Computed values

hexagonal MoTe2 in P-6m2, Te_Mo, 2h (1/3, 2/3, z) site with z = 0.32; HSE06; E(+1/0) - E_VBM 0.46 eV; E_CBM - E(+1/0) 0.82 eV; E(0/-1) - E_VBM 0.57 eV; E_CBM - E(0/-1) 0.71 eV
rhombohedral Pb2ZrTiO6 in R3m, Ta_Pb, at (0, 0, 0), Wyckoff 3a; r2SCAN with HSE06 band edges (remark: further charges may be stable); E(+3/+2) - E_VBM 3.18 eV; E_CBM - E(+3/+2) 0.70 eV; E(+2/+1) - E_VBM 3.30 eV; E_CBM - E(+2/+1) 0.58 eV
chalcopyrite ZnSiAs2, Zn_Si; r2SCAN with HSE06 band edges; E(0/-1) - E_VBM 0.13 eV; E_CBM - E(0/-1) 1.64 eV; E(-1/-2) - E_VBM 0.44 eV; E_CBM - E(-1/-2) 1.32 eV
Ra2SrSe3 in P-3m1, N on Se's site, site 1b at 0 0 0.5; HSE06; E(0/-1) - E_VBM 1.95 eV; E_CBM - E(0/-1) 1.01 eV
cassiterite (SnO2), Cd_Sn; HSE06 (remark: further charges may be stable); E(0/-1) - E_VBM 0.92 eV; E_CBM - E(0/-1) 1.92 eV; E(-1/-2) - E_VBM 1.31 eV; E_CBM - E(-1/-2) 1.53 eV
orthorhombic MgB2C2 in Cmce, Mg_i; r2SCAN with HSE06 band edges (remark: further charges may be stable); E(+2/+1) - E_VBM 1.55 eV; E_CBM - E(+2/+1) 0.34 eV
orthorhombic In2TiO5 in Pnma, Va_In, multiplicity 4, Wyckoff letter c, fractional position 0.1, 0.25, 0.08; HSE06 (remark: further charges may be stable); E(+3/+2) - E_VBM 0.74 eV; E_CBM - E(+3/+2) 2.95 eV; E(+2/+1) - E_VBM 1.39 eV; E_CBM - E(+2/+1) 2.31 eV; E(+1/-1) - E_VBM 1.45 eV; E_CBM - E(+1/-1) 2.24 eV
K4SnO4 in P-1, interstitial O; HSE06; E(+1/0) - E_VBM 0.37 eV; E_CBM - E(+1/0) 3.64 eV; E(0/-1) - E_VBM 2.62 eV; E_CBM - E(0/-1) 1.38 eV; E(-1/-2) - E_VBM 3.42 eV; E_CBM - E(-1/-2) 0.59 eV